First-principles data

According to HSE12s, a neutral Al vacancy (next to 4 P) in Al3As2B2P3 [R3m] (supercell size: 70 atoms) (remark: doubtful) has a calculated maximum gap around the Fermi energy of 0.904 eV, a total spin magnetic moment of the cell of 1 μ_B and a largest on-site spin moment of 0.221 μ_B. According to HSE06, Zn at the Mo position in Cr3Si-type AlMo3 (1 of 24 replaced) has a DOS near EF (about ±0.4 eV) of 0.394 states/eV per atom. At the HSE06 level, the (010) surface of Ba2Ir2BGe2 [C2/m] (4.3 Å film) (remark: doubtful) shows a DOS near EF (about ±0.2 eV) of 0.206 states/eV per atom. At the LDA level, a (10-10)-oriented surface of lanthanum carbide (LaC8) [P6/mmm] (film 8.6 angstroms in thickness) (remark: doubtful: it includes the strain energy of another functional's geometry) shows a surface formation energy of 2.88 J m-2. At the HISS level, the (100) surface of Si [P21/m] (14.2 Å film, hydrogen-capped) shows a calculated electronic band gap of 1.82 eV. In the lab, bulk Si (cubic, Fd-3m) shows a band gap of 1.12 eV (298 K). According to r²SCAN, a (10-10)-oriented surface of intermetallic Sc4AgCu2Ga [R-3m] (film 4.0 angstroms in thickness) has a surface formation energy of 1.47 J m-2. According to r²SCAN+rVV10, a (001)-oriented surface of zinc vanadium oxide (ZnVO3) [P-1] (film 10.0 angstroms in thickness) (remark: doubtful: it includes the strain energy of another functional's geometry) has a surface formation energy of 0.65 J m-2. At the GGA-PBEsol level, intermetallic Pd4Cu3Ga2 [P-3m1] shows an average volume per atom of 13.3 Å³ per atom.